crystal & symmetry & system & method & remark & strain normal to the (0001) plane [%] \\
\hline
Au$_4$In$_3$Sb$_3$ & P3m1 & +2% (0001) biaxial strain & r²SCAN & - & -2.051 \\
Bi3SbSeTe5 & R3m & +2% biaxial strain in the (0001) plane & HSE06+D3 & - & -2.241 \\
HfMnC & P$\bar{6}$2m & -0.8% (0001) biaxial strain & r²SCAN & - & 0.417 \\
Hf2CAs & P63/mmc & +2% biaxial strain in the (0001) plane & r²SCAN & - & -1.284 \\
Pb$_4$SnS$_2$Se$_3$ & R$\bar{3}$m & -1% (0001) biaxial strain & r²SCAN & - & 1.022 \\
MnCo4Te6 & R-3 & -1% biaxial strain in the (0001) plane & PBEsol & not the ground state & 1.198 \\
TiV$_2$CrC$_4$ & R3m & +1.5% (0001) biaxial strain & r²SCAN & - & -0.945 \\
Cd$_3$Zn$_3$Se$_5$Te & P3m1 & +0.8% (0001) biaxial strain & HSE06 & - & -0.561 \\
Sn$_4$Ge$_5$Si$_5$ & R3m & -2% (0001) biaxial strain & r²SCAN & - & 0.851 \\
SiBi$_4$Se$_7$ & P$\bar{3}$m1 & -1.5% (0001) biaxial strain & r2SCAN+rVV10 & - & 1.499 \\
AlGa4NP4 & R3m & -1.5% biaxial strain in the (0001) plane & HSE06 & - & 0.692 \\
CsBiSSe & R3m & -0.8% (0001) biaxial strain & HSE06 & - & 0.558 \\
Ru2AgCu4 & R3m & +0.75% biaxial strain in the (0001) plane & r²SCAN & - & -0.571 \\
Sc2SeTe2 & R-3m & +1.6% biaxial strain in the (0001) plane & r2SCAN+rVV10 & - & -0.879 \\
MoCo$_3$Si$_4$ & R3 & +1% (0001) biaxial strain & r²SCAN & - & -0.816 \\
Ge2Ga2S5 & P-3m1 & -2.4% biaxial strain in the (0001) plane & r2SCAN+rVV10 & - & 2.054 \\
ZrTi$_6$Sn$_4$ & R$\bar{3}$m & +2% (0001) biaxial strain & r²SCAN & - & -0.993 \\
GeSb$_4$S$_7$ & P$\bar{3}$m1 & +0.75% (0001) biaxial strain & r2SCAN+rVV10 & - & -0.682 \\
wurtzite AlP & - & -2.25% (0001) biaxial strain & PBEsol & - & 1.237 \\
MgCdZn$_4$O$_6$ & P3 & +3% (0001) biaxial strain & HSE06 & - & -3.401 \\
Ti$_2$ZrSe$_2$Te$_4$ & P3m1 & -1.6% (0001) biaxial strain & r2SCAN+rVV10 & - & 1.194 \\
TaWS2Te2 & P3m1 & -1.2% biaxial strain in the (0001) plane & r2SCAN+D3(BJ) & - & 0.475 \\
Mg$_8$SSe$_7$ & P3m1 & -4.5% (0001) biaxial strain & HSE06 & - & 3.980 \\
K2NaYCl6 & R-3 & +1.5% biaxial strain in the (0001) plane & HSE06 & - & -1.423 \\
ZrTi$_2$Pt$_3$Si$_3$ & P3m1 & +1% (0001) biaxial strain & HSE06 & - & -0.739 \\
URhIn & P$\bar{6}$2m & +1.5% (0001) biaxial strain & PBEsol & - & -2.205 \\
Fe2Sb3 & R-3c & -1.5% biaxial strain in the (0001) plane & PBEsol & - & 1.705 \\
V$_7$Cr$_6$ & R$\bar{3}$m & +4.5% (0001) biaxial strain & r²SCAN & - & -4.679 \\
MgMoF$_6$ & P$\bar{3}$1c & +1.6% (0001) biaxial strain & HSE06 & - & -0.543 \\
D019 Fe$_3$Ga & - & +1.5% (0001) biaxial strain & PBEsol & - & -0.905 \\
Ga$_8$Se$_5$S$_3$ & P3m1 & +1% (0001) biaxial strain & r2SCAN+D3(BJ) & - & -0.594 \\
TlGaSTe & P3m1 & +1% (0001) biaxial strain & r2SCAN+D3(BJ) & - & -0.760 \\